formula  case  functional  pair binding energy (Al_Ga⁰ + N_O¹⁺ → (Al_Ga-N_O)¹⁺, energy cost of separating the pair) [eV]  pair binding energy (Al_Ga⁰ + N_O⁰ → (Al_Ga-N_O)⁰, energy cost of separating the pair) [eV]  pair binding energy (Al_Ga⁰ + N_O¹⁻ → (Al_Ga-N_O)¹⁻, energy cost of separating the pair) [eV]
beta-Ga2O3  complex of substitutional N on the O site and substitutional Al on the Ga site (N_O–Al_Ga)  PBE0  -0.08  -0.11  -0.17